Task: estimate the r2SCAN+U+rVV10 result for monoclinic Br8 Cu3 Tl2 (space group C2/m, No. 12).
Answer: colour CIELAB (L*) 48, colour CIELAB (a*) 17, colour CIELAB (b*) 22 and colour CIELAB (C*) 28

Q: What does r2SCAN give for hexagonal C15 Dy12 Re5 (space group P-62m, No. 189)?
A: The colour CIELAB (L*) is 71, the colour CIELAB (a*) is 0.00, the colour CIELAB (b*) is 0.00 and the colour CIELAB (C*) is 0.00.

Q: What does r2SCAN give for cubic Au2 Y1 Zn1 (space group Fm-3m, No. 225)?
A: The colour CIELAB (L*) is 88, the colour CIELAB (a*) is -3, the colour CIELAB (b*) is 18 and the colour CIELAB (C*) is 18.

Task: estimate the r2SCAN result for tetragonal Mn4 Ta3 Ti1 (space group P4/mmm, No. 123).
Answer: colour CIELAB (L*) 81, colour CIELAB (a*) 0.00, colour CIELAB (b*) -2 and colour CIELAB (C*) 2